Computed values

* tetragonal RbNaMg2H6 [P4/mmm, No. 123]: r2SCANh computed band gap 3.9 eV
* GaInAs2 system at a strain level of +1.5 percent: DFT-PBEsol energy above the binaries 20.0 meV per atom
* trigonal Na3NbI2F6(01-12) slab [P-3, No. 147]: r2SCAN+rVV10 surface energy 0.2 J/m2
* antifluorite K2Se [Fm-3m], As on Se's site: r2SCAN+rVV10, against HSE06's band edges defect's donor level, below the conduction-band bottom 2.46 eV, defect's acceptor level, above the valence-band top 2.18 eV, defect's deepest level, from the nearer band edge 0.88 eV